## gas-phase dissociative electron attachment e⁻ + GaMe(NHMe) → Ga(NHMe) + CH3⁻
CCSD(T)//ωB97X-D3(BJ) results
remark: not checked against measurements
thermodynamic threshold energy at 0 K: 1.06 eV

## Cl2 + GeH2(GeH3)2 → HCl + GeHCl(GeH3)2 (in water), undissociated molecules at 1 mol/L in pure water, no explicit solvent
ωB97M-V/SMD//B3LYP-D4 results
remark: checked against only a few measurements
ΔG of reaction (25 °C): -261.6 kJ/mol
ΔE_elec of reaction: -265.4 kJ/mol

## gaseous AuMe(C2H4), name: (ethylene)(methyl)gold
binary-encounter-Bethe (BEB) theory on Hartree-Fock orbitals with an ωB97M-V threshold results
remark: not checked against measurements; Hartree-Fock's electronic state may differ from DFT's
total ionisation cross section σ_ion for 10 eV electrons: 0.253 Å²
total ionisation cross section σ_ion for 12 eV electrons: 0.733 Å²
total ionisation cross section σ_ion for 15 eV electrons: 2.23 Å²
total ionisation cross section σ_ion for 20 eV electrons: 5.28 Å²
total ionisation cross section σ_ion for 30 eV electrons: 9.66 Å²
total ionisation cross section σ_ion for 50 eV electrons: 13.3 Å²

## solid Ga2(NEt2)2(tBu)Cl3, molecular crystal, space group P21/c, 4 formula units per primitive cell
rev-vdW-DF2 results
remark: this method missed its lab check on differences between like compounds; this functional's sublimation energies depend on the pseudopotentials
magnitude of the static lattice energy (vibrations neglected): 129.7 kJ/mol
sublimation enthalpy at 298 K from the static energy with a −2RT correction: 124.8 kJ/mol
energy required to separate the crystal into isolated molecules frozen at their crystal geometry: 133.2 kJ/mol
monomer relaxation energy E(optimized) − E(crystal geometry): -3.5 kJ/mol

## (0001) surface of β-Si3N4 bearing 6.0 NH2 and 6.0 NH per square nanometer, band of the wag of NH2 bonded to Hf and Si (the 2nd highest in wavenumber of 3 such; one mode per cell) at the reacting site before the step N-HfCl3* + NH3 → N-HfCl2(NH2)* + HCl (earlier: HfCl4 binds at N-H and loses Cl as HCl), 1.5 nm² cell
r2SCAN+rVV10 results
remark: such values missed their lab check in r2SCAN+rVV10
harmonic vibrational wavenumber ν̃: 909 cm^-1

## tantalum(III) nitride (P-6m2), Ru_N
DFT (r2SCAN) results
remark: not checked against measurements; may not be converged with the cell's size
solution energy of Ru relative to bulk Ru and N2: 11.10 eV

## hydroxylated m-HfO2(-111) (2.3 terminal OH and 2.3 μ-OH per nm²), band of the rock of CH3 bonded to O (6 modes per cell) at the reacting site after the step O-H* + Hf(OMe)4 → O-Hf(OMe)3* + MeOH, 1.3 nm² cell
DFT (PBEsol) results
remark: not checked against measurements; the product may have lower forms
absolute IR intensity A per cell (E-field perpendicular to the surface): 1.1 km/mol

## amorphous InGa3Zn2O8 with an amorphous Al2O3 overlayer, mean line of the regular Zn atoms inside the amorphous InGa3Zn2O8 in a stack
r2SCAN ΔSCF on HSE06 geometries results
remark: one small model of the interface
Zn 2p3/2 binding energy relative to the valence band maximum of amorphous InGa3Zn2O8, calibrated to one measured peak: 1019.85 eV

## SiF2I2 adsorbed on Ru/Si-terminated CsCl-type RuSi(110)
optB88-vdW//rev-vdW-DF2 results
remark: the same calculation in rev-vdW-DF2 missed its lab check on binding energies; an adsorbed state has a lower form, perhaps behind a barrier
harmonic ΔG_ads at 200 °C, 10 Pa: 0.45 eV
harmonic ΔG_ads at 300 °C, 10 Pa: 0.71 eV
harmonic ΔG_ads at 400 °C, 10 Pa: 0.97 eV

## SiO2 on Si0.5Ge0.5(001) strained to Si, Si dangling bond (backed by two Si and one Ge, a model of the Pb1 centre) near the interface, 1.0 Å into the Si0.5Ge0.5 from interface 1, Fermi level at the VBM of Si0.5Ge0.5, against H2 molecules
HISS results
remark: one site in one model; not checked against measurements
formation energy relative to the H-passivated site (q = +1): 1.42 eV
formation energy relative to the H-passivated site (q = 0): 1.13 eV
formation energy relative to the H-passivated site (q = -1): 1.95 eV

## N dangling bond (backed by two Si) near the interface of Si3N4 on Si(001), 0.7 Å into the Si from interface 1
hybrid DFT (HSE06) results
remark: one site in one model; this method failed its lab check
Fermi energy relative to the Si VBM at which charge states +1 and -1 are equally stable: 0.03 eV

## the gas-phase dissociative electron attachment e⁻ + VS → V + S⁻
r2SCAN-D4//ωB97X-D3(BJ) results
remark: not checked against measurements; a ground state's spin is unsure
thermodynamic threshold energy at 0 K: 3.02 eV